Calculations on 3R-AgScO₂ with AK13 yield a mh* (harmonic average over directions) of 0.854 m₀.
Calculations on the cesium rubidium gold arsenide CsRb₂Au₃As₂ (space group R3̄m) with DFT-PBEsol yield a mh* (harmonic average over directions) of 0.566 m₀.
Calculations on TiPt₂Se₃S₃ (space group R3̄) (2 + 2 superlattice) with rev-vdW-DF2 yield a mh* (harmonic average over directions) of 1.155 m₀.
Calculations on TlRbLi2Se2 (space group P4mm) with DFT (r2SCAN) (remark: doubtful) yield a mh* (harmonic average over directions) of 0.588 m₀.
Calculations on Rb₂ZrI₃Br₃ (space group R3m) (1 + 1 superlattice) with DFT (LDA) yield a mh* (harmonic average over directions) of 0.534 m₀.
With LMBJ, we obtain for the strontium calcium magnesium hydride SrCaMgH₆ (space group P3m1) (1 + 1 superlattice) a mh* (harmonic average over directions) of 0.681 m₀.
With DFT (r2SCAN), we obtain for ordered Ge₀.₂₅Si₀.₇₅ (space group I4̄2d) a mh* (harmonic average over directions) of 0.192 m₀.
Calculations on Li₃AgH₄Se₄ (space group P2) with optB88-vdW yield a mh* (harmonic average over directions) of 0.746 m₀.
With DFT-PBEsol, we obtain for ordered Sn₀.₅Ge₀.₅Se₀.₂₅S₀.₂₅Te₀.₅ (space group Pc) (2 + 2 superlattice) (remark: doubtful) a mh* (harmonic average over directions) of 0.184 m₀.
Calculations on LiCuSiS₃ (space group P1) (1 + 1 superlattice) with DFT (r2SCAN) (remark: doubtful) yield a mh* (harmonic average over directions) of 0.792 m₀.
With DFT-PBEsol, we obtain for chalcopyrite AgInS2 (space group I-42d) (remark: doubtful: the gap is so narrow that the bands may be inverted) a mh* (harmonic average over directions) of 0.150 m₀.
Calculations on ordered MgSn₀.₅Ge₀.₅O₃ (space group C2/m) (1 + 1 superlattice) with MS0 (remark: doubtful) yield a mh* (harmonic average over directions) of 2.153 m₀.
With vdW-DF-C09, we obtain for lead hafnate (PbHfO₃) (space group Amm2) a mh* (harmonic average over directions) of 0.572 m₀.
With EV93, we obtain for the nickel platinum oxide NiPtO₄ (space group P3̄m1) (3 + 3 superlattice) a mh* (harmonic average over directions) of 2.614 m₀.
Calculations on TiBrClI₂ (space group Cmmm) (1 + 1 superlattice) with MS-B86bl (remark: doubtful) yield a mh* (harmonic average over directions) of 1.346 m₀.
Calculations on the yttrium bismuth oxide YBiO₄ (space group C2/c) with hybrid DFT (HSE06) yield a mh* (harmonic average over directions) of 3.835 m₀.
With MGGAC, we obtain for Lu₂H₂ClI₃ (space group P3m1) a mh* (harmonic average over directions) of 1.147 m₀.
With DFT (r2SCAN), we obtain for GeSeS (space group P-4m2) (2 + 2 superlattice) a mh* (harmonic average over directions) of 0.753 m₀ and a 50th-percentile optical transition energy of 5.599 eV.
With DFT-PBEsol, we obtain for Rb₂KCu₃AsP (space group R3m) a mh* (harmonic average over directions) of 1.071 m₀.
With DFT (r2SCAN), we obtain for CsAuSeS (space group Pmc21) (2 + 2 superlattice) (remark: doubtful) a mh* (harmonic average over directions) of 1.176 m₀.
With DFT (r2SCAN), we obtain for Cs₂BiSbTe₄ (space group Pm) (1 + 1 superlattice) (remark: doubtful) a mh* (harmonic average over directions) of 1.182 m₀.
Calculations on ordered SnPbS₀.₅Se₀.₅Te (space group R3̄m) (4 + 4 superlattice) with DFT (r2SCAN) (remark: doubtful) yield a mh* (harmonic average over directions) of 0.090 m₀.
Calculations on ordered ZnS₀.₂₅Se₀.₇₅ (space group I4̄2m) with GLLB-SC yield a mh* (harmonic average over directions) of 0.302 m₀.
With SCAN, we obtain for MgSnSbAs (space group Cc) a mh* (harmonic average over directions) of 0.115 m₀.
With hybrid DFT (HSE06), we obtain for CaMgGeSiN4 (space group P1) (2 + 2 superlattice) a mh* (harmonic average over directions) of 1.394 m₀.
With rev-vdW-DF2, we obtain for Al₂SeSBr₂ (space group Pm) (remark: doubtful) a mh* (harmonic average over directions) of 0.978 m₀.
With mTASK, we obtain for MgZnC (space group R-3m) (2 + 2 superlattice) a mh* (harmonic average over directions) of 0.087 m₀.
With DFT-PBEsol, we obtain for ordered KAu₂As₀.₅P₀.₅ (space group C2) (3 + 3 superlattice) (remark: doubtful: the gap is so narrow that the bands may be inverted) a mh* (harmonic average over directions) of 0.132 m₀.
Calculations on the sodium calcium chloride NaCaCl₃ (space group R3c) with hybrid DFT (HSE06) yield a mh* (harmonic average over directions) of 1.418 m₀.
With DFT-PBEsol, we obtain for SnPbMg2Se2Te2 (space group P3m1) (2 + 2 superlattice) a mh* (harmonic average over directions) of 0.718 m₀.
Calculations on zinc-blende ZnSe (space group F-43m) with DFT (r2SCAN) yield a mh* (harmonic average over directions) of 0.279 m₀. Experiment gives it a hole mass of 0.6 m_e (zincblende).
Calculations on LaYZn₂As₂O₂ (space group P4mm) (1 + 1 superlattice) with WC+SOC yield a mh* (harmonic average over directions) of 0.285 m₀.